First-principles data

Task: estimate the r2SCAN+rVV10 result for a freestanding (01-12)-oriented α-Al2O3 (corundum structure, R-3c) film 8 cation layers thick (Miller indices referred to a 4.8 × 4.8 × 13.0 Å cell, 3 H2O adsorbed per 24 Å² surface cell on each side) (remark: not checked against measurements).
Answer: mean bond length in cation layer 1 (counted from the surface, mean of both faces) 1.894 Å, mean bond length in cation layer 2 (counted from the surface, mean of both faces) 1.899 Å, mean bond length in cation layer 3 (counted from the surface, mean of both faces) 1.897 Å and mean bond length in cation layer 4 (counted from the surface, mean of both faces) 1.899 Å